amorphous InGaZnO4 of low density (4.75 g/cm³), H atom (neighbours In at 1.90 Å (which has 5 O), In at 1.92 Å (5 O); nearest O at 2.67 and 2.75 Å) at interstitial H (charge -1; as H on metal; nearest metals In at 1.9 Å, In at 1.9 Å, Ga at 3.2 Å, Ga at 3.2 Å and Zn at 3.3 Å) by HSE06 on r²SCAN geometries (remark: such values missed their lab check, which had only other elements; a learned potential made the glass; usually not the lowest form at this charge; includes a lasting rearrangement of the glass) -> quadrupole coupling C_Q of ²H 0.060 MHz, field-gradient asymmetry η 0.21